Simulation summary

TcPtO4 in P21/c, monoclinic
functional: AM05
density of states within about 0.4 eV of the Fermi level: 0.535 states/eV per atom

YAg2Si2 in I4/mmm, tetragonal
functional: HSE06 hybrid DFT
density of states within about 0.4 eV of the Fermi level: 0.191 states/eV per atom